Simulation summary

Q: What does DFT (PBEsol) give for monoclinic HfNbV₂C₄ (space group P2/m)?
A: The lowest ω_opt(Γ) (< 0 if imaginary) is 114.6 1/cm, the EPC constant λ is 0.693 and the mean free path of electrons at 300 K is 3.032 nm.